At the PBE level, ScMg2H6 in I4/mmm shows a net spin moment of 0.00 μB/atom.
At the r²SCAN+U level, Ca9FeO10 in R-3m (remark: the magnetic order is undecided) shows a net spin moment of 0.20 μB/atom.
According to r²SCAN, Ti2TcHg in P4/mmm has a net spin moment of 0.00 μB/atom.
According to r²SCAN+rVV10, ordered TlBr0.5Cl0.5 in Fm-3m has a net spin moment of 0.00 μB/atom.